{"formula": "HN(CH3)2(ads) on Si-terminated MoSi2(112), tetragonal phase", "xc": "detailed balance with unit sticking on RPBE//rev-vdW-DF2", "remark": "the same calculation in rev-vdW-DF2 missed its lab check on binding energies", "log10 of the rate constant for desorption in s⁻¹ at 200 °C": 10.8, "log10 of the rate constant for desorption in s⁻¹ at 300 °C": 11.8, "log10 of the rate constant for desorption in s⁻¹ at 400 °C": 12.5}
{"formula": "C2H4 on Ni-terminated δ-Ni2Si(100), indexed with b < a < c", "xc": "detailed balance with unit sticking on RPBE//rev-vdW-DF2", "remark": "the same calculation in rev-vdW-DF2 missed its lab check on binding energies", "log10 of the rate constant for desorption in s⁻¹ at 200 °C": 8.3, "log10 of the rate constant for desorption in s⁻¹ at 300 °C": 9.6, "log10 of the rate constant for desorption in s⁻¹ at 400 °C": 10.5}
{"formula": "SiH3CH2CHCH2/CoSi(100) with mixed Co/Si termination", "xc": "detailed balance with unit sticking on RPBE//rev-vdW-DF2", "remark": "the same calculation in rev-vdW-DF2 missed its lab check on binding energies; some starts fell apart, so it may be short-lived", "log10 of the rate constant for desorption in s⁻¹ at 200 °C": 8.3, "log10 of the rate constant for desorption in s⁻¹ at 300 °C": 10.1, "log10 of the rate constant for desorption in s⁻¹ at 400 °C": 11.3}
{"formula": "adsorbed SiCl3N(C(CH3)(NCH3))(CH3) on the Ni/Si-terminated (111) surface of NiSi", "xc": "detailed balance with unit sticking on rev-vdW-DF2", "remark": "this method missed its lab check on binding energies; a lower, chelated state may have been missed", "log10 of the rate constant for desorption in s⁻¹ at 200 °C": 7.8, "log10 of the rate constant for desorption in s⁻¹ at 300 °C": 10.0, "log10 of the rate constant for desorption in s⁻¹ at 400 °C": 11.5}
{"formula": "HiPr-amd adsorbed on Al/Co-terminated CoAl(110)", "case": "HiPr-amd: N,N'-diisopropylacetamidine", "xc": "detailed balance with unit sticking on optB88-vdW//rev-vdW-DF2", "remark": "the same calculation in rev-vdW-DF2 missed its lab check on binding energies; the program warned about an electronic state", "log10 of the rate constant for desorption in s⁻¹ at 200 °C": 3.6, "log10 of the rate constant for desorption in s⁻¹ at 300 °C": 6.6, "log10 of the rate constant for desorption in s⁻¹ at 400 °C": 8.7}
{"formula": "Al(CH3)F2 adsorbed on Al/Ni-terminated NiAl(110)", "xc": "detailed balance with unit sticking on r2SCAN+rVV10//rev-vdW-DF2", "remark": "the same calculation in rev-vdW-DF2 missed its lab check on binding energies", "log10 of the rate constant for desorption in s⁻¹ at 200 °C": -3.6, "log10 of the rate constant for desorption in s⁻¹ at 300 °C": 0.1, "log10 of the rate constant for desorption in s⁻¹ at 400 °C": 2.6}
{"formula": "Zn(C2H5)(acac)/Rh(111) adsorption system", "case": "acac: acetylacetonate", "xc": "detailed balance with unit sticking on optB88-vdW//rev-vdW-DF2", "remark": "the same calculation in rev-vdW-DF2 missed its lab check on binding energies", "log10 of the rate constant for desorption in s⁻¹ at 200 °C": -5.3, "log10 of the rate constant for desorption in s⁻¹ at 300 °C": -0.9, "log10 of the rate constant for desorption in s⁻¹ at 400 °C": 2.2}
{"formula": "Mo(111) with adsorbed AlBr3", "xc": "detailed balance with unit sticking on rev-vdW-DF2", "remark": "this method missed its lab check on binding energies; some starts fell apart, so it may be short-lived", "log10 of the rate constant for desorption in s⁻¹ at 200 °C": -26.8, "log10 of the rate constant for desorption in s⁻¹ at 300 °C": -19.2, "log10 of the rate constant for desorption in s⁻¹ at 400 °C": -13.9}
{"formula": "HI/Al3Sc(111) with mixed Al/Sc termination", "xc": "detailed balance with unit sticking on RPBE//rev-vdW-DF2", "remark": "the same calculation in rev-vdW-DF2 missed its lab check on binding energies", "log10 of the rate constant for desorption in s⁻¹ at 200 °C": 13.9, "log10 of the rate constant for desorption in s⁻¹ at 300 °C": 13.9, "log10 of the rate constant for desorption in s⁻¹ at 400 °C": 14.0}
{"formula": "Ru(C2H5)Cp(CO)2 adsorbed on Ru(0001)", "xc": "detailed balance with unit sticking on optB88-vdW//rev-vdW-DF2", "remark": "the same calculation in rev-vdW-DF2 missed its lab check on binding energies", "log10 of the rate constant for desorption in s⁻¹ at 200 °C": -8.5, "log10 of the rate constant for desorption in s⁻¹ at 300 °C": -3.6, "log10 of the rate constant for desorption in s⁻¹ at 400 °C": -0.2}
{"formula": "BHF2 adsorbed on Ir(211)", "xc": "detailed balance with unit sticking on optB88-vdW//rev-vdW-DF2", "remark": "the same calculation in rev-vdW-DF2 missed its lab check on binding energies; some starts fell apart, so it may be short-lived", "log10 of the rate constant for desorption in s⁻¹ at 200 °C": 12.1, "log10 of the rate constant for desorption in s⁻¹ at 300 °C": 12.4, "log10 of the rate constant for desorption in s⁻¹ at 400 °C": 12.6}
{"formula": "NbBr3* on Si-terminated NbSi2(10-12)", "xc": "detailed balance with unit sticking on optB88-vdW//rev-vdW-DF2", "remark": "the same calculation in rev-vdW-DF2 missed its lab check on binding energies; the surface itself rearranges", "log10 of the rate constant for desorption in s⁻¹ at 200 °C": -27.9, "log10 of the rate constant for desorption in s⁻¹ at 300 °C": -19.8, "log10 of the rate constant for desorption in s⁻¹ at 400 °C": -14.1}
{"formula": "adsorbed [Al(CH3CH(CH2)CH3)2(acac)] on the aluminum/rhodium-terminated (110) surface of RhAl", "case": "acac: acetylacetonate", "xc": "detailed balance with unit sticking on r2SCAN+rVV10//rev-vdW-DF2", "remark": "the same calculation in rev-vdW-DF2 missed its lab check on binding energies", "log10 of the rate constant for desorption in s⁻¹ at 200 °C": -1.4, "log10 of the rate constant for desorption in s⁻¹ at 300 °C": 2.7, "log10 of the rate constant for desorption in s⁻¹ at 400 °C": 5.4}
{"formula": "TaF3* on Al-terminated Al3Ta(110)", "xc": "detailed balance with unit sticking on rev-vdW-DF2", "remark": "this method missed its lab check on binding energies", "log10 of the rate constant for desorption in s⁻¹ at 200 °C": -17.4, "log10 of the rate constant for desorption in s⁻¹ at 300 °C": -11.3, "log10 of the rate constant for desorption in s⁻¹ at 400 °C": -7.1}
{"formula": "H2O on Si-terminated HfSi(210) (b < c < a setting)", "xc": "detailed balance with unit sticking on optB88-vdW//rev-vdW-DF2", "remark": "the same calculation in rev-vdW-DF2 missed its lab check on binding energies", "log10 of the rate constant for desorption in s⁻¹ at 200 °C": 5.6, "log10 of the rate constant for desorption in s⁻¹ at 300 °C": 7.2, "log10 of the rate constant for desorption in s⁻¹ at 400 °C": 8.3}
{"formula": "Al(N(CH3)2)2(EtCp) adsorbed on Al-terminated RuAl(100)", "xc": "detailed balance with unit sticking on r2SCAN+rVV10//rev-vdW-DF2", "remark": "the same calculation in rev-vdW-DF2 missed its lab check on binding energies", "log10 of the rate constant for desorption in s⁻¹ at 200 °C": -12.7, "log10 of the rate constant for desorption in s⁻¹ at 300 °C": -6.6, "log10 of the rate constant for desorption in s⁻¹ at 400 °C": -2.4}
{"formula": "Pt(111) with adsorbed CH4", "xc": "detailed balance with unit sticking on r2SCAN+rVV10//rev-vdW-DF2", "remark": "the same calculation in rev-vdW-DF2 missed its lab check on binding energies", "log10 of the rate constant for desorption in s⁻¹ at 200 °C": 10.8, "log10 of the rate constant for desorption in s⁻¹ at 300 °C": 11.0, "log10 of the rate constant for desorption in s⁻¹ at 400 °C": 11.1}
{"formula": "CH3CH2CH3/TiN(100) with mixed N/Ti termination", "xc": "detailed balance with unit sticking on rev-vdW-DF2", "remark": "this method missed its lab check on binding energies", "log10 of the rate constant for desorption in s⁻¹ at 200 °C": 12.1, "log10 of the rate constant for desorption in s⁻¹ at 300 °C": 12.6, "log10 of the rate constant for desorption in s⁻¹ at 400 °C": 12.9}
{"formula": "W(110) with adsorbed SiCl2", "xc": "detailed balance with unit sticking on optB88-vdW//rev-vdW-DF2", "remark": "the same calculation in rev-vdW-DF2 missed its lab check on binding energies; some starts fell apart, so it may be short-lived", "log10 of the rate constant for desorption in s⁻¹ at 200 °C": -13.6, "log10 of the rate constant for desorption in s⁻¹ at 300 °C": -8.3, "log10 of the rate constant for desorption in s⁻¹ at 400 °C": -4.6}
{"formula": "CH4/HfN(100) with mixed Hf/N termination", "xc": "detailed balance with unit sticking on optB88-vdW//rev-vdW-DF2", "remark": "the same calculation in rev-vdW-DF2 missed its lab check on binding energies; the program warned about an electronic state", "log10 of the rate constant for desorption in s⁻¹ at 200 °C": 11.5, "log10 of the rate constant for desorption in s⁻¹ at 300 °C": 11.8, "log10 of the rate constant for desorption in s⁻¹ at 400 °C": 11.9}
{"formula": "atomic F adsorbed on Si-terminated C54-TiSi2(111)", "xc": "detailed balance with unit sticking on optB88-vdW//rev-vdW-DF2", "remark": "the same calculation in rev-vdW-DF2 missed its lab check on binding energies", "log10 of the rate constant for desorption in s⁻¹ at 200 °C": -38.5, "log10 of the rate constant for desorption in s⁻¹ at 300 °C": -29.3, "log10 of the rate constant for desorption in s⁻¹ at 400 °C": -22.8}
{"formula": "Zn(C2H5)(acac) adsorbed on Cu(111)", "case": "acac: acetylacetonate", "xc": "detailed balance with unit sticking on r2SCAN+rVV10//rev-vdW-DF2", "remark": "the same calculation in rev-vdW-DF2 missed its lab check on binding energies", "log10 of the rate constant for desorption in s⁻¹ at 200 °C": 0.4, "log10 of the rate constant for desorption in s⁻¹ at 300 °C": 3.4, "log10 of the rate constant for desorption in s⁻¹ at 400 °C": 5.5}
{"formula": "Al(N(CH3)2)2Cl adsorbed on a (110)-oriented, aluminum-terminated Al3Ti substrate", "xc": "detailed balance with unit sticking on RPBE//rev-vdW-DF2", "remark": "the same calculation in rev-vdW-DF2 missed its lab check on binding energies", "log10 of the rate constant for desorption in s⁻¹ at 200 °C": 6.7, "log10 of the rate constant for desorption in s⁻¹ at 300 °C": 9.0, "log10 of the rate constant for desorption in s⁻¹ at 400 °C": 10.5}
{"formula": "CH3C(CH3)O adsorbate on Al-terminated γ-TiAl (110)", "xc": "detailed balance with unit sticking on r2SCAN+rVV10//rev-vdW-DF2", "remark": "the same calculation in rev-vdW-DF2 missed its lab check on binding energies; the slab's lower magnetic state isn't used", "log10 of the rate constant for desorption in s⁻¹ at 200 °C": 2.1, "log10 of the rate constant for desorption in s⁻¹ at 300 °C": 5.0, "log10 of the rate constant for desorption in s⁻¹ at 400 °C": 7.0}